Computed values

PBEsol (partly with r2SCAN force constants) + T-matrix and Boltzmann transport predicts that O on N's site in wurtzite AlN in P63mc (charge +1, no free-carrier scattering, averaged over directions) (remark: the same calculation in r2SCAN missed its lab check on dopants that give free carriers; the defect's scattering is probably a little low) has a defect concentration at which κ_latt(300 K) is 10% below its defect-free value of 7e+19 per cm³.
HSE06 (partly with r2SCAN force constants) + T-matrix and Boltzmann transport gives Fe at the Ga position in hexagonal GaN (neutral defect with 5 unpaired electrons, directionally averaged) (remark: the same calculation in r2SCAN missed its lab check; leaves out scattering by the defect's spin or reorientation) a defect concentration at which κ_latt(300 K) is 10% below its defect-free value of 1.3e+20 per cm³.
r2SCAN + T-matrix and Boltzmann transport gives Y at the Ga position in zinc-blende GaP in F-43m, #216 (neutral charge state) (remark: this method missed its lab check) a defect concentration at which κ_latt(300 K) is 10% below its defect-free value of 6.4e+17 per cm³ and a defect concentration at which κ_latt(300 K) is 50% below its defect-free value of 2.2e+19 per cm³.
r2SCAN + T-matrix and Boltzmann transport gives Sn at the P position in c-BP (q = -1, no scattering by free electrons or holes) (remark: this method missed its lab check on dopants that give free carriers) a defect concentration at which κ_latt(300 K) is 10% below its defect-free value of 9.9e+17 per cm³ and a defect concentration at which κ_latt(300 K) is 50% below its defect-free value of 2.9e+19 per cm³.